First-principles data

When an atomically thin sheet of 2H-VSe2 (P6_3/mmc, #194) (3 layers thick) is calculated with LDA (remark: doubtful: the smearing may have much effect on the result), the magnetic moment is 0.22 μB/atom. When the (10-11) facet of MgMn2F6 (magnesium manganese fluoride) (R-3, #148) (9.2 Å slab) is calculated with SCAN+rVV10, the magnetic moment is 1.11 μB/atom. When a (311)-oriented Cu3Au-type MnPt3 surface (5.8 Å slab) is calculated with LDA, the magnetic moment is 1.09 μB/atom. We ran HISS on the (100) facet of Hf4Fe intermetallic (I4/m, #87) (3.8 Å slab) and found that its magnetic moment is 0.29 μB/atom. When Cl1 Pr1 Te1 (P4/nmm, #129) is calculated with PBEsol+SOC, the magnetic moment is 0.66 μB/atom. We ran r²SCAN on the (101) facet of HfVAu4 intermetallic (P4/mmm, #123) (12.8 Å slab) and found that its magnetic moment is 0.41 μB/atom. We ran GGA-PBEsol on the (110) facet of Cs2Ni3S4 (cesium nickel sulfide) (Fmmm, #69) (5.0 Å slab) and found that its magnetic moment is 0.22 μB/atom. We ran PBEsol+SOC on a (0001)-cut slab of Fe2Co3 intermetallic (≈8-Å-thick layer, film plane {111} in the underlying cubic frame) and found that its magnetic moment is 2.09 μB/atom. When a (100) film of MnPd2Ga (about 8 Å thick ({110} on the underlying tetragonal axes), with Al for the outermost Ga) is calculated with r²SCAN, the magnetic moment is 1.16 μB/atom. We ran r²SCAN on the (10-10) facet of Pd5Ni intermetallic (R32, #155) (5.4 Å slab) and found that its magnetic moment is 0.50 μB/atom. When a (110)-oriented zircon DyVO4 surface (7.6 Å slab) is calculated with GGA-PBEsol, the magnetic moment is 0.83 μB/atom. We ran GGA-PBEsol on Br4 Cs1 F2 Rb1 V1 (I-4m2, #119) and found that its magnetic moment is 0.11 μB/atom. We ran LDA on Br4 Cl4 Li1 Mn2 Na3 (Pm, #6) and found that its magnetic moment is 0.71 μB/atom. When the (10-10) facet of Y2MnGa3 intermetallic (P6_3/mmc, #194) (4.8 Å slab) is calculated with GGA-PBEsol, the magnetic moment is 0.55 μB/atom. We ran GGA-PBEsol on Fe3CoNi2Ge3 (iron cobalt nickel germanide) (Amm2, #38) and found that its magnetic moment is 0.81 μB/atom. We ran r²SCAN on RhPt2Zn (I4/mmm) and found that its magnetic moment is 0.30 μB/atom. We ran SOGGA on the (100) facet of VPd5Au2 intermetallic (I4/mmm, #139) (9.8 Å slab) and found that its magnetic moment is 0.09 μB/atom. We ran HSE on the (100) facet of UCuBi2 intermetallic (P4/nmm, #129) (6.8 Å slab) (remark: not the ground state) and found that its magnetic moment is 0.69 μB/atom. When Eu2 O2 S1 (P-3m1, #164) is calculated with mBEEF, the magnetic moment is 2.40 μB/atom. When the (001) facet of Fe2CoPt3 intermetallic (P2/m, #10) (13.0 Å slab) is calculated with HSE, the magnetic moment is 1.70 μB/atom. We ran r²SCAN on the (001) facet of CsMoO3 (cesium molybdenum oxide) (P2_1/m, #11) (14.2 Å slab) and found that its magnetic moment is 0.20 μB/atom. We ran r²SCAN on ZnVO3 (zinc vanadium oxide) (Pnma, #62) and found that its magnetic moment is 0.20 μB/atom. We ran GGA-PBEsol on Y2TiIrSi2 (yttrium titanium iridium silicide) (P-4m2, #115) and found that its magnetic moment is 0.12 μB/atom. When the (001) facet of SmRhO3 (samarium rhodium oxide) (Pnma, #62) (5.3 Å slab) is calculated with HSE, the magnetic moment is 1.00 μB/atom. We ran HSE on the (11-20) facet of MgSnCoF6 (magnesium tin cobalt fluoride) (P312, #149) (5.3 Å slab) and found that its magnetic moment is 0.33 μB/atom. We ran MS-B86bl on PbFe2HfO6 (Pmn21) (remark: not the ground state) and found that its magnetic moment is 1.00 μB/atom. When the (010) facet of Rb2TiF5 (rubidium titanium fluoride) (Immm, #71) (6.3 Å slab) is calculated with LDA, the magnetic moment is 0.12 μB/atom. When Mn2NiAl3 intermetallic (P4/mmm, #123) is calculated with WC, the magnetic moment is 0.80 μB/atom. We ran r²SCAN on AgRh3Ni4Pt intermetallic (Cm, #8) and found that its magnetic moment is 0.76 μB/atom. When Cr4Al5 intermetallic (I4/mmm, #139) is calculated with r²SCAN, the magnetic moment is 1.29 μB/atom. When the (110) facet of Hf3FeRh2 intermetallic (P4/mmm, #123) (8.8 Å slab) is calculated with HSE, the magnetic moment is 0.21 μB/atom. We ran HSE on the (11-20) facet of Cr2GaC (chromium gallium carbide) (R-3m, #166) (4.3 Å slab) and found that its magnetic moment is 1.25 μB/atom.